Simulation summary

When an Y-on-La substitution (Y_{La}) (8-fold site) in La5Mg4Sr [P4/mmm] (1 out of 20) is calculated with r2SCAN, the energy of substitution is 0.01 eV. We ran SOGGA on a P-on-N substitution (P_{N}) in NH4At [P-43m] (1 out of 8) (remark: doubtful: it includes the strain energy of another functional's geometry) and found that its energy of substitution is 2.58 eV. We ran r2SCAN on a Cr-on-Cu substitution (Cr_{Cu}) (site 2 of 2) in kesterite ZnCu2GeTe4 (1 out of 8) and found that its energy of substitution is 0.39 eV. When Fe substituting for Co in Heusler HfCo2Sn [Fm-3m] (1 in 16) is calculated with MACE-MPA-0 (machine-learned potential), the energy of substitution is 0.20 eV. When a Sc-on-Ta substitution (Sc_{Ta}) in VTaHfSi6 [P2] (1 out of 4) is calculated with vdW-DF2 (remark: doubtful: it includes the strain energy of another functional's geometry), the energy of substitution is 0.19 eV. When a Zr-on-vanadium substitution (Zr_{V}) in Ni9VSc2 [P4/mmm] (1 out of 4) is calculated with HSE06, the energy of substitution is -0.99 eV. When a B-on-N substitution (B_{N}) (site 1 of 2) in ZrY5N6 [C2/m] (1 out of 18) is calculated with r2SCAN+D3(BJ), the energy of substitution is 4.86 eV. When Ga substituting for Ni in Ni3Pb2S2 [R-3m] (1 in 12) is calculated with PBEsol (remark: doubtful), the energy of substitution is 1.11 eV. We ran r2SCAN+rVV10 on a Br-on-S substitution (Br_{S}) (next to 3 Mo) in MoWS2Te2 [R3m] (1 out of 8) and found that its energy of substitution is 1.02 eV. We ran AM05 on a Pb-on-In substitution (Pb_{In}) in InCu6O8 [Fm-3m] (1 out of 4) (remark: doubtful: it includes the strain energy of another functional's geometry) and found that its energy of substitution is 1.12 eV. When S substituting for Se (site 7 of 7) in Mg3Zn4Se7 [R3m] (1 in 21) is calculated with r2SCAN+D4, the energy of substitution is -0.54 eV. We ran HSE06 on a Mn-on-W substitution (Mn_{W}) in CoWZrSi2 [I-4m2] (1 out of 5) (remark: doubtful: it includes the strain energy of another functional's geometry) and found that its energy of substitution is -0.41 eV. When an In-on-Si substitution (In_{Si}) in post-perovskite MgSiO3 (1 out of 12) is calculated with HSE06 (remark: doubtful: it includes the strain energy of another functional's geometry), the energy of substitution is 7.66 eV. When a Sc-on-Ag substitution (Sc_{Ag}) in chalcopyrite AlAgS2 (1 out of 8) is calculated with PBEsol, the energy of substitution is -0.16 eV. We ran r2SCAN+rVV10 on Ni substituting for Cu in YCuW2O8 [P2/c] (1 in 4) and found that its energy of substitution is 0.24 eV. When an O-on-N substitution (O_{N}) in Ni2W3N [P4_132] (1 out of 4) is calculated with r2SCAN, the energy of substitution is -0.35 eV. We ran MACE-MPA-0 (machine-learned potential) on a Ga-on-Sn substitution (Ga_{Sn}) in a sheet of SnInTe (1 out of 8) and found that its energy of substitution is 0.02 eV. We ran PBEsol on a Ge-on-As substitution (Ge_{As}) in thortveitite-type Ca2As2O7 [C2/m] (1 out of 6) (remark: doubtful: two programs disagree under PBEsol) and found that its energy of substitution is 1.14 eV. When a Zn-on-Co substitution (Zn_{Co}) in a sheet of AlCoCl6 (1 out of 4) is calculated with r2SCAN+rVV10 (remark: doubtful: the cells may be in different spin or electronic states, so their differences needn't come from the stated change), the energy of substitution is 1.79 eV. When Se substituting for Br in Sr3AsClBr2 [P4/mmm] (1 in 8) is calculated with MS0 (remark: doubtful: it includes the strain energy of another functional's geometry), the energy of substitution is 1.75 eV. When a B-on-N substitution (B_{N}) (next to 6 Nb) in Nb3ZrN4 [P-6m2] (1 out of 16) is calculated with BEEF-vdW (remark: doubtful: it includes the strain energy of another functional's geometry), the energy of substitution is 1.42 eV. When a P-on-S substitution (P_{S}) (site 2 of 2) in SnZnAg2S3Te [P1] (1 out of 15) is calculated with HSE06 (remark: doubtful: it includes the strain energy of another functional's geometry), the energy of substitution is 1.87 eV. When a P-on-Te substitution (P_{Te}) (next to 2 Bi, 3 In and 1 Sb) in BiIn2SbTe4 [P2/m] (1 out of 16) is calculated with HSE06 (remark: doubtful: it includes the strain energy of another functional's geometry), the energy of substitution is 0.74 eV. When Ni substituting for Ru in Sc4RuPd3 [P4/mmm] (1 in 4) is calculated with PBEsol, the energy of substitution is 0.44 eV.